[GGA-PBEsol] H diffusion along the Σ = 9 (114)[1-10] symmetric tilt boundary in body-centered cubic W (remark: the same calculation in r2SCAN missed its lab check): activation enthalpy of diffusion in the [1-10] direction, including any defect formation enthalpy = 0.28 eV, activation enthalpy of diffusion in the [22-1] direction, including any defect formation enthalpy = 1.16 eV, minimum activation energy over directions, referenced to bulk diffusion = 0.07 eV, effective boundary activation energy with segregation, Q_gb + E_seg, minus the bulk activation energy (lowest-Q direction) = -1.05 eV
[HSE06 hybrid DFT] HfZrO4 [Pc], Sr on Hf's site next to W on Hf's site, an ordered alloy, in its lowest form at each charge (remark: not checked against measurements): ΔE^f (q = 0, hydrostatic, ΔV/V_0 = -1.5%) = 181 meV, strain-induced shift in formation energy under -2% in-plane biaxial strain on (001), charge state q = 0 = 292 meV, ΔE^f (q = 0, σ ∥ [100], ε = -1%) = 52 meV, ΔE^f (q = 0, σ ∥ [100], ε = +1%) = -68 meV
[GGA-PBEsol] cubic zirconium nitride ZrN [Fm-3m], pure shear stress on the (111) plane in the [-1-12] direction (remark: past the first instability in r2SCAN): true shear stress at a shear strain of 21% = 27.5 GPa, true shear stress at a shear strain of 24.5% = 27.8 GPa, true shear stress at a shear strain of 28% = 27.0 GPa
[binary-encounter-Bethe (BEB) theory on G0W0 levels//ωB97X-D3(BJ)] gaseous Pd(PMe3), name: (trimethylphosphine)palladium (remark: not checked against measurements): maximum total electron-impact ionization cross section = 23.3 Å², electron energy at the peak of the ionisation cross section = 68 eV
[HSE06 hybrid DFT] wurtzite AlN [P63mc], Ir on Al's site, net spin 3 μB at charge -1 and 2 μB at charge -2 (remark: such values missed their lab check): PL FWHM (0 K, hole capture, initial charge -2) = 0.44 eV
[ωB97M-V//ωB97X-D3(BJ)] the reactant complex of the gas-phase protolysis MoH2Cp2 + H2O2 → MoH(OOH)Cp2 + H2, singlet (remark: not checked against measurements): relative enthalpy ΔH at 298 K (isolated reactants taken as zero) = -34.0 kJ/mol
[LAK] orthorhombic yttrium platinum germanide YPtGe2 [Immm], crystal structure from r²SCAN, cell edges a, b, c in order of increasing length: average Fermi velocity = 6.32 ×10⁵ m/s
[r2SCAN+rVV10] Nb(110) + 6.5 F/nm² (adsorbed on the bare surface), 0.92 nm^2 surface supercell: mean Bader charge of added F bonded to 3 Nb = -0.78 e, average F–Nb bond length of added F bonded to 3 Nb = 2.236 angstrom
[HSE06 on r2SCAN geometries] amorphous In-Ga-Zn oxide (In:Ga:Zn = 1:3:2), H atom (neighbours Ga at 1.58 Å (which has 4 O), Zn at 2.09 Å (4 O); nearest O at 2.66 and 2.70 Å) at an O vacancy with one H 3.6 Å away (charge 0; as H on metal; the missing O was bonded to 1 Ga and 3 Zn; the metals nearest to the vacant site are Zn at 1.4 Å, Ga at 1.8 Å, Ga at 3.2 Å, Zn at 3.4 Å and Ga at 3.6 Å) (remark: not checked against measurements; a learned potential made the glass; this form is never the stable one in HSE06): A_iso(¹H) = 1.4 MHz, ¹H hyperfine interaction along the principal axis of weakest coupling = 0.4 MHz, principal hyperfine parameter A_ii of ¹H (second largest in magnitude) = 0.5 MHz, largest-magnitude eigenvalue of the ¹H hyperfine matrix = 3.1 MHz
[r2SCAN meta-GGA] Si0.5Ge0.5(100)-(2×1), with one H on each dimer atom, recoil ejection of SiH from the surface, kick 50° from the outward normal at a random open azimuth to the group SiH as a whole, which has 3 Si-Ge bonds to the surface and whose Si lies 1.47 Å below the highest atom, 1.22 nm² cell at 0 K: mean d_Si-Ge to the surface prior to the kick = 2.40 angstrom, pre-kick Si-H bond length in the group = 1.49 angstrom, net Bader (AIM) charge on the group in the pre-recoil state = 0.30 e
[CCSD(T)//ωB97X-D3(BJ)] gaseous SbCl2(NHtBu), name: (tert-butylamido)dichloroantimony (remark: not checked against measurements): vertical ionisation energy (VIE) = 9.15 eV, adiabatic electron affinity = 1.44 eV, vertical detachment energy of the anion = 2.77 eV
[r2SCAN meta-GGA] B4 ZnO, Al dopant on a Zn site neighboring a Zn monovacancy, charge -1, C1 symmetry, further mode above the host's phonon bands: the highest of 2 calculated, largest on an O with 3 Zn as neighbours (remark: the defect has a further local mode, which wasn't calculated): ω_harm = 634 cm^-1
[rev-vdW-DF2 on r2SCAN+rVV10 geometries] single Ar atom with free-standing divacancy-containing graphene (remark: r2SCAN+rVV10 missed its lab check on the few such cases measured): physisorption binding energy E_b (negative for a bound state) = -0.098 eV
[ωB97M-V//ωB97X-D3(BJ)] gas-phase dissociation Ru(CO)(tBu-dad)⁺ (rearranged) → Ru(CO) + tBu-dad⁺, tBu-dad: 1,4-di-tert-butyl-1,4-diazabutadiene (remark: not checked against measurements): dissociation energy D_0 = 5.07 eV
[r2SCAN+rVV10] anatase TiO2/ZrO2 (001) superlattice, alternating 2 and 1 cation layers, stress-free, space group C2/c (remark: not checked against measurements): average Ti bond length = 1.951 angstrom, min. Ti bond length = 1.846 angstrom, effective number of nearest neighbors around Ti = 5.7, maximum Ti displacement from the ideal position = 0.17 angstrom, average Zr bond length = 2.060 angstrom, min. Zr bond length = 2.021 angstrom
[ωB97M-V/SMD//B3LYP-D4] the second transition state in the aqueous cleavage of the Ge-O bond of Ge(OH)F2-OGe(OH)3 (a cluster model of GeO2) by HF2⁻, 3 further explicit waters, etchant at 1 mol/L, associative path; at this point: Ge-F forms and H transfer: Ge-F WBO (bond being formed) = 0.09
[r2SCAN+rVV10] polar Pca2₁ phase of HfO2 with 3.12 cat.% Be and compensating vacancies on 1.56% of O sites, (001)-oriented film at 0% epitaxial strain, biaxial, one Hf31BeO63 special quasirandom structure, uniform switching through the t-phase (remark: this method missed its lab check; the tetragonal structure is distorted; real films switch at far lower fields): intrinsic E_c from the steepest slope of the path (forward) = 12.8 MV/cm, E_c (intrinsic, max. path slope, backward) = 13.5 MV/cm
[r2SCAN meta-GGA] tetragonal tungsten nitride W2N [I41/amd], free-standing 0.57 nm diameter [100] nanowire, W6N3 per period, 9 atoms in total (remark: partly reconstructed from the ideal cut; magnetic here, unlike the bulk, perhaps spuriously): average relaxation-induced bond strain with respect to the ideal as-cut geometry = 3.5 %, maximum internuclear distance across the wire = 4.5 angstrom
[PBEsol ΔSCF on r2SCAN+rVV10 geometries] OH-terminated m-HfO2(001) (7.6 bridging OH nm⁻²), surface Hf atom (bonded to 6 O, and to F of the adsorbate; 1.2 Å below the adsorbate-free surface's top heavy atom) beside intact adsorbed SiF4, surface concentration Γ = 0.95 nm⁻² (remark: its lab check passed, but had no case like this; less sure for a transition metal in a compound): Hf 4f7/2 binding energy shift relative to the substrate peak = 0.35 eV
[r2SCAN+rVV10] atomic cobalt at the coherent boundary between (111)-oriented Cu and two-layer h-BN, areal solute density 1/0.66 nm⁻², commensurate 1:1 surface cells, θ = 0°, ε(BN) = 0.7%, 0.7% (remark: the same calculation in r2SCAN missed its lab check; an idealized interface, with no sites tried inside the BN; includes a transfer of charge that parted faces wouldn't have): Δ(2γ_int) per solute atom in the Rice-Wang model, solute on the BN fracture surface (negative = embrittling) = 3.61 eV, change in ideal work of separation per unit area on solute segregation, solute remaining on the BN surface = 0.88 J/m^2
[r2SCAN on HSE06 geometries] alpha-GaN, Ca dopant on a Ga site neighboring a Mn dopant on a Ga site, charge 0, spin 3/2, about Cs symmetry, nucleus: Ga with 4 N at 1.92 to 1.97 Å, 3.23 Å from the atom with the most spin, mean of 2 alike (remark: the sign means little, as η is near 1): ⁶⁹Ga nuclear quadrupole coupling eQV_zz/h = 15.6 MHz
[RPBE on rescaled r2SCAN geometries] Ta2N [P-31m], interstitial Br, under 1 bar of Br2, if no compound forms (remark: not checked against measurements; the lowest interstitial has a host atom off its site, which may take a high barrier to reach; in the undisturbed crystal it would dissolve less, bind to vacancies more strongly and perhaps move faster; the small cell strains the interstitial, raising its energy): log₁₀ solubility of Br (Br/host atomic ratio) at 100 °C = -111.6, log₁₀ solubility of Br (Br/host atomic ratio) at 400 °C = -64.0, log₁₀ solubility of Br (Br/host atomic ratio) at 800 °C = -42.0
[optB88-vdW//rev-vdW-DF2] decomposition of surface-bound H2 to 2 surface-bound hydrogen atoms on Mo(321) already carrying 7.2 Cl per nm², cell cross-section 1.11 nm^2 (remark: the same calculation in rev-vdW-DF2 missed its lab check on clean surfaces' barriers): forward barrier E_a,fwd, referenced to the adsorbed reactant = 0.15 eV, E_a,rev (from separately adsorbed products) = 1.02 eV, transition-state level on the energy profile, with the gas-phase reactant as zero = -0.03 eV, ΔΔE_TS (covered − clean, each vs. gas phase) = 0.32 eV
[HISS] C on O's site with added H near the interface of amorphous Al2O3 on amorphous InGaZnO4, 6.9 Å into the amorphous InGaZnO4 from interface 1 (remark: one site in one model; includes a wider rearrangement of the stack; an unsure charge correction; its depth differs with its charge; not checked against measurements): binding energy of H relative to a free H atom (positive if bound), charge state +4 before and after binding = 0.19 eV
[PBE0-D3(BJ)//ωB97X-D3(BJ)] reaction of Ir(NH2)F5 with NH3 to form Ir(NH2)2F4 and HF in the gas phase (remark: the same calculation in ωB97M-V missed its lab check on transition metals' reaction enthalpies; strong spin-orbit coupling is left out): 298 K reaction enthalpy = -75.0 kJ/mol
[RPBE on r2SCAN geometries] hexagonal tantalum nitride TaN [P-6m2], Pt dopant on a N site, rich limits from the elemental reference phases or the onset of spontaneous vacancy formation, neglecting secondary compound phases (remark: not checked against measurements): solution energy of Pt under Ta-rich conditions, relative to bulk Pt = 7.17 eV, solution energy of Pt under N-rich conditions, relative to bulk Pt = 9.06 eV
[r2SCAN meta-GGA] indium phosphide InP [F-43m], ordered alloy with As on 1 of 8 P sites, cell formula In8P7As, SG F-43m, charge 0, tensile axis [111], other σ_ij = 0: lateral strain normal to both the tensile axis and [1-10] at 15% elongation = -2.0 %, lateral strain normal to both the tensile axis and [1-10] at 16.4% elongation = -2.0 %, lateral strain normal to both the tensile axis and [1-10] at 17.5% elongation = -2.0 %, lateral strain normal to both the tensile axis and [1-10] at 18.8% elongation = -1.9 %, lateral strain normal to both the tensile axis and [1-10] at 20% elongation = -1.8 %
[harmonic transition-state theory on RPBE//rev-vdW-DF2] the reaction Sc(N(CH3)2)* → Sc(CH3NCH2)* + H* on Sc/Si-terminated ScSi(010) (axes c < a < b) (remark: the barrier may be too low, as DFT didn't follow the whole path): log10(k_f/s⁻¹) at 200 °C = 6.7, log10(k_f/s⁻¹) at 300 °C = 7.7, log10(k_f/s⁻¹) at 400 °C = 8.5, log10 of the site-normalized backward rate constant in s⁻¹ at unit coverages, 300 °C = 4.2
[ωB97M-V//ωB97X-D3(BJ)] the gas-phase dissociative electron attachment e⁻ + Fe(acac)3 → Fe(acac)2⁻ + acac, acac: acetylacetonato (remark: not checked against measurements; spin-contaminated): thermochemical threshold at 0 K = 2.00 eV
[r2SCAN-D4/SMD//B3LYP-D4] the aqueous cleavage of the Ge-O bond of Ge(OH)3-OSiH3 (a cluster model of SiGe's oxide) by HF, no further explicit waters, etchant at 1 mol/L, an alternative to the lowest path found, associative path (remark: this method missed its lab check): ΔG‡ at 25 °C (maximum rise in G from the reactants or any prior minimum) = 75.0 kJ/mol
[ωB97M-V//r2SCAN+rVV10] clean MgO(100), reaction MgCl2(CH3CN)* + 2 H* (on O) → Mg vacancy holding 2 H + MgCl2(CH3CN)(g) at a top Mg atom (originally bonded to 5 O), 1.41 nm^2 surface supercell (remark: not checked against measurements; a state may be metastable): energy required for desorption of the etch product = 2.71 eV
[HSE06 (partly with r2SCAN force constants) + T-matrix and Boltzmann transport] 4H-SiC, Pt at an interstitial site, 4H, charge q = 0, n_def = 1 × 10²⁰ cm⁻³ (remark: the same calculation in r2SCAN missed its lab check; from a small supercell, whose images affect the defect strongly): average inverse phonon lifetime due to defects at 2 THz = 13 ns⁻¹, average inverse phonon lifetime due to defects at 3 THz = 780 ns⁻¹, average inverse phonon lifetime due to defects at 4 THz = 190 ns⁻¹, average inverse phonon lifetime due to defects at 6 THz = 170 ns⁻¹, average inverse phonon lifetime due to defects at 8 THz = 170 ns⁻¹, average inverse phonon lifetime due to defects at 12 THz = 140 ns⁻¹